Simulation summary

| Compound | Space group | Case | Method | Result |
|---|---|---|---|---|
| triclinic Sn₂Ba₂Sb₃ | P-1, No. 2 | neutral Sn on the Sb site (site 2 of 3), simulation box of 28 atoms | PBEsol | density of states within about 0.4 eV of the Fermi level 0.342 states/eV per atom |
| IrRh7 | Fm-3m | neutral Ir vacancy, 32-atom cell | r2SCAN | density of states within about 0.4 eV of the Fermi level 1.264 states/eV per atom |
| cubic NiRuSc₂ | Fm-3m, No. 225 | Sc-site Lu, sublattice concentration 1/16 | PBEsol | density of states within about 0.4 eV of the Fermi level 0.449 states/eV per atom |
| orthorhombic InPt₂Ba₅ | Fmmm, No. 69 | In-site Zn, sublattice concentration 1/4 | HSE06 | density of states within about 0.4 eV of the Fermi level 0.632 states/eV per atom |
| cubic Mo₇Nb₉ | Pm-3m, No. 221 | Mo-site Hf (site 2 of 3), sublattice concentration 1/14 | HSE06 | density of states within about 0.4 eV of the Fermi level 0.696 states/eV per atom |
| tetragonal Al₅PdZr | P4/mmm, No. 123 | Pd-site Pt, sublattice concentration 1/4 | r2SCAN | density of states within about 0.4 eV of the Fermi level 0.355 states/eV per atom |
| orthorhombic Fe₂W₃MnB₄ | Amm2, No. 38 | - | r2SCAN | density of states within about 0.4 eV of the Fermi level 0.387 states/eV per atom; spin polarisation near the Fermi level 3.92 %; largest spin moment on one atom 2.642 μB |
| orthorhombic VTi₄Zr₂N₇ | Imm2, No. 44 | - | LDA | density of states within about 0.4 eV of the Fermi level 0.484 states/eV per atom |
| CuGa4AlO8 | F-43m | - | r2SCAN+rVV10 | density of states within about 0.4 eV of the Fermi level 0.485 states/eV per atom |
| HfTa4VC4 | R-3m | neutral V-on-Hf antisite, 40-atom cell | PBEsol | density of states within about 0.4 eV of the Fermi level 0.375 states/eV per atom |
| tetragonal SnPt₉Zr₂ | P4/mmm, No. 123 | neutral Pt-site vacancy (site 2 of 4), simulation box of 24 atoms | optB88-vdW | density of states within about 0.4 eV of the Fermi level 0.254 states/eV per atom |
| Sr2RuGa3 | P63/mmc | neutral Sr vacancy, 36-atom cell | optB88-vdW | density of states within about 0.4 eV of the Fermi level 0.595 states/eV per atom |
| orthorhombic Cu₃Sr₂S₂O₃ | Imm2, No. 44 | - | LDA | density of states within about 0.4 eV of the Fermi level 0.475 states/eV per atom |
| trigonal W₄V₂CN₅ | P3m1, No. 156 | - | LDA | density of states within about 0.4 eV of the Fermi level 0.367 states/eV per atom |
| CrB-type manganese monoboride | - | Mn-site Lu, x_Lu = 25% | r2SCAN+rVV10 | density of states within about 0.4 eV of the Fermi level 0.436 states/eV per atom; spin polarisation near the Fermi level -12.98 %; net spin moment of the cell 7.797 μB; largest spin moment on one atom 3.009 μB |
| cubic CuPtScMg | F-43m, No. 216 | Pt-site Pd, sublattice concentration 1/8 | optB88-vdW | density of states within about 0.4 eV of the Fermi level 0.589 states/eV per atom |
| trigonal Pd₂PtTe₃Se₃ | P3m1, No. 156 | neutral Te on the Pt site, simulation box of 36 atoms | HLE17 | density of states within about 0.4 eV of the Fermi level 0.443 states/eV per atom |
| orthorhombic W₄VGe₂Si₈ | Fmm2, No. 42 | neutral W-site vacancy (next to 1 Ge and 9 Si), simulation box of 45 atoms | WC | density of states within about 0.4 eV of the Fermi level 0.261 states/eV per atom |
| Hf3S3Se2Te | P3m1 | P substituting for Te, 1 in 4 | TM | density of states within about 0.4 eV of the Fermi level 0.128 states/eV per atom |
| cubic In₂AuNa₃ | Fd-3m, No. 227 | - | HSE06 | density of states within about 0.4 eV of the Fermi level 0.289 states/eV per atom |
| PtNi3Si2 | P4mm | neutral Si vacancy (next to 8 Ni and 1 Pt), 24-atom cell | PBEsol | density of states within about 0.4 eV of the Fermi level 0.507 states/eV per atom |
| Ta3In | Pm-3n | - | vdW-DF3-opt2 | density of states within about 0.4 eV of the Fermi level 1.219 states/eV per atom |
| tetragonal ReZnPbSrO₆ | I-4, No. 82 | - | WC | density of states within about 0.4 eV of the Fermi level 0.421 states/eV per atom; spin polarisation near the Fermi level 45.18 %; largest spin moment on one atom 0.645 μB |
| rhombohedral Rh₄Zr₃Mg | R-3m, No. 166 | neutral Mg-site vacancy, simulation box of 32 atoms | HISS | density of states within about 0.4 eV of the Fermi level 0.521 states/eV per atom |
| RhPt5 | P4/mmm | Cu substituting for Pt (site 3 of 3), 1 in 45 | r2SCAN | density of states within about 0.4 eV of the Fermi level 1.419 states/eV per atom |
| hexagonal Ru₂B₃ | P6₃/mmc, No. 194 | Ru-site Ge, sublattice concentration 1/16 | r2SCAN | density of states within about 0.4 eV of the Fermi level 0.242 states/eV per atom |
| trigonal Al₂CuAg₃ | P3m1, No. 156 | - | LDA | density of states within about 0.4 eV of the Fermi level 0.296 states/eV per atom |
| Hf2Si | I4/mcm | In substituting for Si, 1 in 8 | r2SCAN+SOC | density of states within about 0.4 eV of the Fermi level 0.474 states/eV per atom |
| cubic Al₄CuNi₃ | Im-3m, No. 229 | Al-site Cd, sublattice concentration 1/16 | r2SCAN | density of states within about 0.4 eV of the Fermi level 0.356 states/eV per atom |
| Nb5Bi | C2/m | Sb substituting for Bi, 1 in 4 | HSE06 | density of states within about 0.4 eV of the Fermi level 0.582 states/eV per atom |
| MgAu2Ga | P63/mmc | - | PBEsol | density of states within about 0.4 eV of the Fermi level 0.215 states/eV per atom |
| monoclinic Mo₁₀Ta | C2/m, No. 12 | - | PBEsol | density of states within about 0.4 eV of the Fermi level 0.591 states/eV per atom |